According to r²SCAN, the (011̄5) facet of TlScO₃ in R3c, no. 161 has a surface energy σ of 1.3 J m⁻².